First-principles data

Q: What does DFT-r2SCAN give for potassium nickel arsenide (KNi2As2) [I4/mmm]?
A: The crystal density is 5.06 g cm⁻³, the energy of cohesion is 3.62 eV/atom and the DOS(EF) is 0.534 per eV per atom.